Calculated properties

According to RPBE//rev-vdW-DF2, AlHCl on Al/Co-terminated CoAl(110) (remark: the same calculation in rev-vdW-DF2 missed its lab check) has a reaction energy for formation from Al(s) and HCl(g) of -2.75 eV.

According to HSE06, interstitial O in amorphous In-Ga oxide (In:Ga = 1:1) (at a site where it rests at charge 0 as a peroxide ion, with O bonded to Ga at 1.92 Å, In at 2.27 Å, and O bonded to Ga at 1.91 Å, Ga at 2.05 Å, Fermi level at the conduction band minimum, against ½O2) (remark: a learned potential made the glass; not checked against measurements, and a related check on crystals missed; one site in one model) has a formation energy of the defect in the 0 charge state of 0.88 eV and a formation energy of the defect in the -2 charge state of -0.43 eV.

At the r2SCAN+rVV10//rev-vdW-DF2 level, adsorbed CH3C(O)CHC(CH2)O on Sc–Si-terminated ScSi(010) (lattice constants ordered c < a < b) (remark: the same calculation in rev-vdW-DF2 missed its lab check; the program warned about an electronic state) shows a formation energy w.r.t. CH4(g) + H2O(g) + H2(g) of 2.62 eV.

According to rev-vdW-DF2, Al-terminated Al3Ta(110) slab carrying adsorbed Ta(N(CH3)2) (remark: this method missed its lab check) has a reaction energy to form it from solid tantalum and gaseous CH4, NH3 and H2 of 2.46 eV.

At the HSE06 (relaxed in HSE06) level, a-InGaZnO4:O_i (at a site where it rests at charge 0 as a peroxide ion, with O bonded to Ga at 2.00 Å, Zn at 2.28 Å, and O bonded to Ga at 1.93 Å, Zn at 2.14 Å, In at 2.43 Å, Fermi level at the conduction band minimum, against ½O2) (remark: a learned potential made the glass; not checked against measurements, and a related check on crystals missed; one site in one model; a lower form of another sort isn't counted) shows a formation energy of the defect in the -1 charge state of 0.60 eV.

According to DD-PBE0, interstitial chlorine in amorphous indium gallium zinc oxide (In:Ga:Zn = 5:1:3) (at a site where it rests at charge -1 as a chloride ion, with Cl bonded to Zn at 2.49 Å, Zn at 2.72 Å, In at 2.74 Å, Fermi level at the conduction band minimum, against ½Cl2) (remark: a learned potential made the glass; not checked against measurements; one site in one model) has a formation energy of the defect in the -1 charge state of -0.49 eV.

According to rev-vdW-DF2, cyclo[CCCHCHCH] adsorbed on Mo(110) precovered with 10.7 O per nm² (1.12 nm² cell) (remark: this method missed its lab check on clean surfaces; the layer has a lower arrangement that the search missed) has an energy of formation from CH4(g) and H2(g) of 5.06 eV and a change in adsorption energy relative to the clean surface (positive = weaker binding) of 0.99 eV.

According to DD-PBE0, F interstitial in amorphous Ga-Zn-O (Ga:Zn = 1:2) (site occupied as fluoride at defect charge -1, Zn cations 1.98, 2.09 and 2.13 Å from F, electron chemical potential at the CBM, ½F2 reference state) (remark: a learned potential made the glass; not checked against measurements; one site in one model; includes a lasting rearrangement of the glass) has a formation energy of the defect in the -1 charge state of -4.16 eV.

According to RPBE//rev-vdW-DF2, RhO(chd) adsorbed on Rh(211) (chd: 1,3-cyclohexadiene) (remark: the same calculation in rev-vdW-DF2 missed its lab check) has a reaction energy to form it from solid rhodium and gaseous CH4, H2O and H2 of 7.06 eV.

At the RPBE//rev-vdW-DF2 level, cyclo-[C(CH2CH3)CH2CH2CH2CH2] on Si-terminated NiSi2(111) (remark: the same calculation in rev-vdW-DF2 missed its lab check) shows an energy of formation from CH4(g) and H2(g) of 6.33 eV.

At the rev-vdW-DF2 level, SiH3SiH2SiH2 adsorbed on Ni/Si-terminated NiSi(111) precovered with 2.6 Si per nm² (1.16 nm² cell) (remark: this method missed its lab check on clean surfaces) shows an energy of formation from SiH4(g) and H2(g) of -0.81 eV and a change in adsorption energy relative to the clean surface (positive = weaker binding) of 0.25 eV.

According to HSE06, H interstitial in amorphous In-Ga-O (In:Ga = 1:2) (mean over 6 sites with 2 In around the site, Fermi level at the conduction band minimum, against ½H2) (remark: a learned potential made the glass; not checked against measurements) has a q = -1 formation energy (hydride-only data for q = -1) of 0.94 eV.

At the r2SCAN+rVV10//rev-vdW-DF2 level, CHCHCHCHCH on Co/Si-terminated CoSi(100) (remark: the same calculation in rev-vdW-DF2 missed its lab check; the slab's lower magnetic state isn't used) shows an energy of formation from CH4(g) and H2(g) of 5.57 eV.

According to RPBE//rev-vdW-DF2, CH2CC adsorbed on Si-terminated MnP-type RhSi(011) (axes b < a < c) (remark: the same calculation in rev-vdW-DF2 missed its lab check) has an energy of formation from CH4(g) and H2(g) of 5.65 eV.

According to HSE06, interstitial O in amorphous In-Ga-Zn oxide (In:Ga:Zn = 1:3:2) (at a site where it rests at charge 0 as a peroxide ion, with O bonded to Ga at 1.87 Å, Zn at 2.07 Å, and O bonded to In at 2.19 Å, In at 2.25 Å, Fermi level at the conduction band minimum, against ½O2) (remark: a learned potential made the glass; not checked against measurements, and a related check on crystals missed; a single hole may be bound too weakly; one site in one model) has a formation energy of the defect in the -1 charge state of 0.27 eV.

At the HSE06 level, an O vacancy near the interfaces of HfO2 over SiO2 on Si(110) (4.8 Å into the amorphous HfO2 from interface 2, the first interface of SiO2 with HfO2, at a site bonded to 3 Hf, Fermi level at the VBM of Si, against O2 molecules) (remark: one site in one model; not converged with the cell's size; a lower structure may be missing; not checked against measurements) shows a formation energy, charge state +2 of 4.29 eV.